First-principles data

Compound, Symmetry, Case, Functional, Remark, Charge-state transition level (5+/4+) referenced to the VBM [eV], Charge-state transition level (5+/4+) under the CBM [eV]
monoclinic HfO2, P21/c, "Te on O's site, on the O site with 4 Hf neighbours at a mean 2.20 Å, net spin 1 μB at charge +5 and 0 μB at charge +4, in a metastable form at charge +5", HSE06, it has rearranged away from the named sites; one charge is never the lowest (negative U); an unsure charge correction, 0.70, 5.02